Computed values

rubidium manganese oxide Rb3MnO4 (I-42m, No. 121)
functional: r2SCAN meta-GGA
E_f: -1.82 eV/atom

sodium indium chloride NaIn2Cl3 (Immm, No. 71)
functional: DFT-LDA
E_f: -1.26 eV/atom

intermetallic Mn6CoNi (P-6m2, No. 187)
functional: RPA@PBEsol
remark: doubtful: it includes the strain energy of another functional's geometry
E_f: 0.06 eV/atom

ordered PbGe0.5Si0.5 (R3m, No. 160)
functional: r2SCAN meta-GGA
E_f: 0.32 eV/atom

V4Cd5O12 (C2/c)
functional: r2SCAN+rVV10
E_f: -1.99 eV/atom

calcium copper phosphide CaCu4P2 (Cmmm, No. 65)
functional: DFT (PBEsol)
E_f: -0.45 eV/atom

intermetallic Pd2Pb3 (P6_3/mmc, No. 194)
functional: PET-OMAD-S (machine-learned potential)
E_f: -0.21 eV/atom

ordered BeGe0.5Si0.5Sb2 (I-4, No. 82)
functional: r2SCAN meta-GGA
E_f: 0.02 eV/atom

ordered RbInAs0.75P0.25 (P1, No. 1)
functional: MACE-MPA-0 (machine-learned potential)
E_f: -0.39 eV/atom

intermetallic MoPd (R-3m, No. 166)
functional: optB88-vdW
remark: doubtful: it includes the strain energy of another functional's geometry
E_f: 0.09 eV/atom

intermetallic Hf2Zr2Pt3Au (P1, No. 1)
functional: r2SCAN meta-GGA
E_f: -0.85 eV/atom

barium manganese arsenide BaMnAs (P4/nmm, No. 129)
functional: r2SCAN+D3(BJ)
remark: doubtful: it includes the strain energy of another functional's geometry
E_f: -0.65 eV/atom